{"compound": "Cd2SSe", "space_group": "P3m1, #156", "method": "LDA", "B_0 [GPa]": 64}
{"compound": "Cd8S5Se3", "space_group": "Pm, #6", "system": "uniaxially strained by +1% along [001]", "method": "LDA", "unit-cell edge length a [angstrom]": 6.748, "lattice parameter b [angstrom]": 4.128, "lattice parameter c [angstrom]": 14.53, "mass density [g/cc]": 5.319, "average nearest-neighbor distance [angstrom]": 2.522, "minimum first-shell distance around Se [angstrom]": 2.589}
{"compound": "CsCl-type AuZn", "system": "[001]–[110] shear strain: +4.5%", "method": "MACE-MPA-0 (machine-learned potential)", "remark": "without LO-TO splitting", "highest phonon wavenumber at q = 0 (without LO–TO splitting) [1/cm]": 144}
{"compound": "Pb3Cd3S2Se4", "space_group": "P4mm", "method": "GGA-PBE", "enthalpy of formation [eV/atom]": -0.48}